Calculated properties

| Compound | Space group | System | Functional | Remark | Result |
|---|---|---|---|---|---|
| alpha-Al$_2$O$_3$ | - | pair made of a C-for-Al substitution and a La-for-Al substitution, charge -2, spin 1/2, about C1 symmetry, nucleus: O with 4 Al at 1.84 to 1.99 Å, 2.37 Å from the atom with the most spin | PBEsol on HSE06 geometries | - | isotropic ¹⁷O hyperfine coupling a -22.0 MHz; axial ¹⁷O hyperfine coupling b (A∥ = a + 2b) -6.25 MHz; quadrupole coupling eQVzz/h of ¹⁷O 2.41 MHz; net spin on the atom (in its Voronoi cell) 0.039 electrons |
| cadmium-doped AlP (F-43m) with a dopant concentration of 7.6×10²⁰ atoms/cm³ (3.12% of the aluminum replaced) | - | periodically repeated neutral dopants, lattice constants fixed at the undoped r2SCAN values, no SOC | LAK on r2SCAN geometries | not checked against measurements; its carriers are neither clearly free nor bound | shift of the conduction band edge on doping (aligned at the host's cores) 0.056 eV; spectral weight kept by the conduction band edge 98 %; share of the conduction band edge on Cd 1.4 % |
| cubic BAs | F-43m | Ge on B's site, net spin 0 μB at charge +1 and 1 μB at charge 0 | HSE | - | transition level above valence band (+1/0) 1.80 eV; transition level below conduction band (+1/0) 0.02 eV |
| Si$_2$H$_6$(ad) → 2 SiH$_3$(ad) on Si-terminated TaSi$_2$(10-12), precovered with 6.5 I per nm² | - | surface cell area 1.53 nm² | rev-vdW-DF2 | this method missed its lab check on clean surfaces' barriers; the surface itself rearranges; an adsorbed state may be short-lived; the layer rearranges into a higher form than its reference, and a lower one may exist; the search may have missed a lower arrangement of the layer; no saddle, and the path may rise further | energy of the proposed path's top above the adsorbed reactant 1.63 eV |
| amorphous In-Ga-Zn oxide (In:Ga:Zn = 3:2:1) | - | O atom (bonded to 1 In and 3 Zn; 3.23 Å from the defect) at an O vacancy with one H 6.8 Å away (charge +1; as H on metal; the missing O was bonded to 2 In, 1 Ga and 1 Zn; the metals nearest to the vacant site are Zn at 1.9 Å, In at 1.9 Å, Ga at 2.3 Å, In at 2.5 Å and In at 3.4 Å) | r²SCAN | such values missed their lab check; a learned potential made the glass; includes a lasting rearrangement of the glass | quadrupole coupling C_Q of ¹⁷O -2.79 MHz; field-gradient asymmetry η 0.65 |
| polar Pca2₁ phase of ZrO$_2$ with 3.12 cat.% Si and 3.12 cat.% Ti | - | stress-free cell, one SQS of composition Zr$_{30}$SiTiO$_{64}$, uniform +P to -P reversal, polar ↔ spacer layers | HSE06 on r2SCAN+rVV10 geometries | not checked against measurements; the polar phase is strongly distorted; the path passes a structure below both polar states | switching barrier 2.1 meV per formula unit |
| initially pristine (10-10) surface of β-Si$_3$N$_4$ in which 2.3 nitrogen atoms per nm² have each been exchanged for 3 Cl | - | reaction N(surface) + 3 HCl(g) → 3 Cl(surface) + NH3(g), 1.32 nm² surface cell | RPBE//r2SCAN+rVV10 | not checked against measurements; a rebuilt layer, which a real surface needn't reach | mean reaction energy (from zero up to this coverage) -4.17 eV; mean reaction energy (from 1.5 per nm² up to this coverage) -3.22 eV |
| OH-terminated α-cristobalite SiO$_2$(101) with 4.9 single Si-OH groups per nm² | - | band of the O-H stretch of weakly hydrogen-bonded OH bonded to Si (one mode per cell) at the reacting site before the step O-HfCl3* + H2 → O-HfHCl2* + HCl (earlier: HfCl4 binds at O-H and loses Cl as HCl), cell area 1.6 nm² | HSE06-D3(BJ) | - | mean length of the stretching bonds 0.959 Å |
| AlH$_2$(N(CH$_3$)$_2$)(a) → AlH$_2$(a) + N(CH$_3$)$_2$(a) on mixed Al/Ru-terminated RuAl (110) | - | - | optB88-vdW//rev-vdW-DF2 | this method puts whole depositions too far uphill | reaction energy (each species adsorbed separately) 0.88 eV |
| H$_2$O$_2$* → OOH* + H* on Ir(111) precovered with 7.8 CO/nm² | - | surface cell area 1.03 nm² | harmonic transition-state theory on RPBE//rev-vdW-DF2 | the layer rearranges into a higher form than its reference, and a lower one may exist; an adsorbed state may be short-lived | log10 of the backward rate constant in s⁻¹ (300 °C, per site at unit coverages) 10.6 |
| In-Ga-Zn oxide (amorphous, 3:1:1 metal atomic ratio) | - | O atom (bonded to 4 In; 2.90 Å from the defect) at interstitial H (charge -1; as H on metal; nearest metals In at 1.8 Å, In at 2.3 Å, In at 2.7 Å, In at 3.0 Å and Ga at 3.2 Å) | HSE06 on r2SCAN geometries | such values missed their lab check; a learned potential made the glass; usually not the lowest form at this charge | quadrupole coupling C_Q of ¹⁷O 2.95 MHz |
| AlN(10-10) slab whose top Al atoms each carry one NH$_2$ and whose top N atoms each carry one H | - | reaction N-H* + Ti(NMe2)4 → N-Ti(NMe2)3* + HNMe2 (first ligand exchange), 0.93 nm² supercell | transition-state theory on r2SCAN+rVV10 | this method missed its lab check on barriers; other bonds change too; the products lie above the transition state | log10 of the rate constant of crossing the barrier in s⁻¹ (from the adsorbed state, 100 °C) 4.6; log10 of the rate constant of crossing the barrier in s⁻¹ (from the adsorbed state, 200 °C) 6.1; log10 of the rate constant of crossing the barrier in s⁻¹ (from the adsorbed state, 300 °C) 7.0; log10 of the rate constant of crossing the barrier in s⁻¹ (from the adsorbed state, 400 °C) 7.6 |